First-principles data

## GeBi₂Te₄, 2D sheet
HSE06 results
remark: doubtful
ionization potential: 5.6 eV

## InGaS2, sheet, +2% biaxial strain in its plane
r²SCAN results
remark: doubtful
ionization potential: 6.4 eV

## ordered W₀.₅Mo₀.₅Se₂, 2D sheet
LDA results
ionization potential: 5.5 eV

## ZrPtS2Se2, sheet, +3.2% biaxial strain in its plane
GGA-PBEsol results
remark: doubtful
ionization potential: 6.0 eV

## boron nitride (BN), 2D sheet, both in-plane lattice constants changed by -0.75%
LDA results
ionization potential: 6.2 eV

## ordered Sb₂S₁.₅Te₁.₅, 2D sheet
GGA-PBE results
ionization potential: 4.9 eV

## GeInSbTe₄, 2D sheet
r²SCAN results
ionization potential: 5.1 eV

## CdI2, sheet, +0.75% biaxial strain in its plane
HSE06 results
ionization potential: 7.0 eV